Task: estimate the r2SCAN+rVV10 on rescaled r2SCAN geometries result for interstitial O in NbN in P-6m2 (under 1 bar of O2, if no compound forms) (remark: not checked against measurements).
Answer: log₁₀ c<sub>eq</sub> (dissolved O atoms per host atom, T = 100 °C) -7.0, log₁₀ c<sub>eq</sub> (dissolved O atoms per host atom, T = 400 °C) -6.3 and log₁₀ c<sub>eq</sub> (dissolved O atoms per host atom, T = 800 °C) -5.9

Q: What does PBEsol on rescaled r2SCAN geometries give for interstitial O in PtAl2 in Fm-3m (under 1 bar each of H2O and H2, if no compound forms) (remark: not checked against measurements; the lowest interstitial has a host atom off its site, which may take a high barrier to reach; in the undisturbed crystal it would dissolve less, bind to vacancies more strongly and perhaps move faster)?
A: The log₁₀ c<sub>eq</sub> (dissolved O atoms per host atom, T = 100 °C) is -2.9.